Computed values

Compound & Space group & System & Theory & Remark & Result \\
\hline
Cu2O(111) (initially clean) + 4.8 HBr(ads) per nm² & - & 1.24 nm² cell & HSE06//r2SCAN+rVV10 & a rebuilt layer, which a real surface needn't reach & shift of the vacuum level from the unmodified surface (against the potential deep in the slab) 0.95 eV \\
reactant complex of the gas-phase ligand exchange MoHCp(CO)3 + AlCl3 → MoHCl(CO)3 + AlCpCl2 & - & singlet & ωB97M-V//ωB97X-D3(BJ) & not checked against measurements & enthalpy at 298 K relative to the separated reactants -75.3 kJ/mol \\
hydroxylated α-cristobalite SiO2(101) (single silanols, 4.9 OH/nm²) & - & band of the bend of OH bonded to Si (mixed with the C-C stretch of CH3 bonded to C; rock of CH3 bonded to C; 2 modes per cell) at the reacting site after the step O-SiMe3* + AlMe2(OiPr) → O-AlMe(OiPr)* + SiMe4 (earlier: SiMe3(NMe2) binds at O-H and loses NMe2 as HNMe2), 1.6 nm² cell & rev-vdW-DF2 & such values missed their lab check in r2SCAN+rVV10; the product may have lower forms & harmonic wavenumber (intensity-weighted mean) 1132 cm-1 \\
3C-GaP & - & Rh_Ga, in its lowest form at each charge & DD-r2SCAN & the spin is unsure; not checked against measurements & transition level above valence band (+1/0) 0.59 eV; pressure coefficient of the transition level's height above the valence band (+1/0) -15 meV/GPa; pressure coefficient of the transition level's depth below the conduction band (+1/0) -3 meV/GPa \\
wurtzite AlN & P6_3mc, hexagonal & Au_Al, charge +1, spin 3/2, about C3v symmetry, nucleus: Al with 4 N at 1.87 to 1.91 Å, 3.15 Å from the atom with the most spin, mean of 3 alike & r2SCAN on HSE06 geometries & the isotropic part lacks core polarization & isotropic ²⁷Al hyperfine coupling a -3.20 MHz; axial ²⁷Al hyperfine coupling b (A∥ = a + 2b) 0.47 MHz \\
isolated Ga adatom on the bare RuAl(110) surface & - & - & r2SCAN+rVV10 & this method missed its lab check on metal adatoms; the program warned about an electronic state; the slab's magnetism may be an artefact & adsorption energy from the free atom (negative if bound) -4.006 eV \\
wurtzite ZnO & P63mc & Ag on Zn's site next to Li on Zn's site, charge -1, spin 1/2, about Cs symmetry, nucleus: Zn with 4 O at 1.94 to 1.99 Å, 3.0 Å from the atom with the most spin, mean of 2 alike & DD-PBE0 on HSE06 geometries & - & quadrupole coupling eQVzz/h of ⁶⁷Zn -9.27 MHz; net spin on the atom (in its Voronoi cell) 0.004 electrons \\
near-interface Ge dangling bond with three Ge–Si back bonds in the SiO2/unstrained Si0.75Ge0.25(001) system & - & 0.5 Å into the Si0.75Ge0.25 from interface 2, total charge 0, reaction: Ge• + H2O → Ge-OH + H & LC-ωPBE & one path at one site in one model; the released atom ends up bonded, not free; an end point may not be fully relaxed; not checked against measurements & energy of the transition state relative to the neutral dangling bond alone and H2O in the gas 1.24 eV; energy of the final state relative to the neutral dangling bond alone and H2O in the gas 0.33 eV \\
cubic Y2O3 & - & Co_Y, charge +2, spin 3, on the Y site with 6 O at a mean 2.28 Å, about C1 symmetry, nucleus: O with 1 Co at 1.85 Å and 3 Y at 2.41 to 2.48 Å, 1.85 Å from the atom with the most spin & PBEsol on HSE06 geometries & a lower, rearranged state exists & isotropic ¹⁷O hyperfine coupling a -10.8 MHz; axial ¹⁷O hyperfine coupling b (A∥ = a + 2b) -1.96 MHz; quadrupole coupling eQVzz/h of ¹⁷O -2.26 MHz; net spin on the atom (in its Voronoi cell) 0.412 electrons \\
otherwise uncovered germanium (001) surface with 2×1 periodicity & - & reaction Si2H5* → SiH2* + SiH3* (decomposition of an adsorbed fragment; the group's SiH3 moves to a surface Ge atom that is bonded to its site, and its Si atom bonds to a surface Ge atom that is bonded to its site) at neighbouring atoms of two dimers in one row (Ge-Si2H5 and Ge-H), 2.56 nm² cell & r2SCAN+rVV10 & a state with two lone dangling bonds may have a lower, spin-polarized form & zero-point correction to the reaction energy 0.01 eV \\
O_i defect in amorphous In-Ga-Zn oxide, cation ratio In:Ga:Zn = 5:1:6 & - & charge -1, with O bonded to Zn at 2.03 Å, In at 2.18 Å & r2SCAN & a learned potential made the glass & Bader charge of that O -0.90 e \\
alpha-Al2O3 & - & Ta_i, charge +2, spin 1/2, about Ci symmetry, nucleus: Al with 6 O at 1.80 to 2.00 Å, 2.91 Å from the atom with the most spin, mean of 2 alike & HSE06 & this charge is never the stable one; the isotropic part lacks core polarization & principal ²⁷Al hyperfine value (smallest in size) 11.3 MHz; principal ²⁷Al hyperfine value (middle in size) 11.7 MHz; principal ²⁷Al hyperfine value (largest in size) 13.6 MHz \\